First-principles data

| Formula | Symmetry | Functional | Result |
|---|---|---|---|
| B31 NiSi | - | derived from the RPA on formation and cohesion (on PBEsol's orbitals) | negative of the RPA specific enthalpy of formation 0.907 kJ/g |
| Li2PbBr4 | P4/mmm, No. 123 | r²SCAN+rVV10 | Pb s character of the valence band edge 30 % |
| Li3Ti2B6 | P-6m2, No. 187 | r2SCAN meta-GGA | shear modulus 58 GPa; Young's modulus of elasticity 138 GPa |
| TmTi3Bi4 | Fmmm, No. 69 | r2SCAN meta-GGA | mean atomic volume 23.3 Å³ per atom |
| PtXeF8 | P-1, No. 2 | r²SCAN+D4 | net magnetization 0.00 μB/atom |
| Li2AgTl | F-43m, No. 216 | r2SCAN meta-GGA | net magnetization 0.00 μB/atom |
| Li3AlSe3 | Cm, No. 8 | HSE06 hybrid DFT | mean atomic volume 21.5 Å³ per atom |
| Cs2BeCrBr6 | P21/m | r²SCAN+rVV10 | enthalpy of formation -1.50 eV atom⁻¹ |
| Cr2TaO6 | Pna21, No. 33 | r²SCAN+U+rVV10 | enthalpy of formation -2.60 eV atom⁻¹ |
| LiOsWO6 | R3, No. 146 | HSE06 hybrid DFT | net magnetization 0.00 μB/atom |
| MnBO3 | R-3, No. 148 | r²SCAN+U+rVV10 | maximum on-site magnetic moment 4.18 μ_B; volume magnetization μ_0M 1.03 T; energy of the lowest non-ferromagnetic order relative to the ferromagnetic state 26 meV per magnetic atom |
| PuPd3B2 | P6/mmm, No. 191 | GGA-PBE | D_calc 11.39 g/cm3; formation energy with respect to competing phases 218 meV per atom; cohesive energy 4.76 eV atom⁻¹; density of states at the Fermi level 1.00 per eV per atom |
| Sc2Pb | P4/nmm | r2SCAN meta-GGA | enthalpy of formation -0.52 eV atom⁻¹ |
| NiSiF6 | R-3, No. 148 | GGA-PBE | D_calc 3.60 g/cm3; formation energy with respect to competing phases 40 meV per atom; cohesive energy 4.60 eV atom⁻¹ |
| α-MnF4 | - | r2SCAN meta-GGA | mean atomic volume 12.0 Å³ per atom |
| (C4H8O2)(Cl2) | C2/m | HSE06+D3 | theoretical E_g 3.79 eV |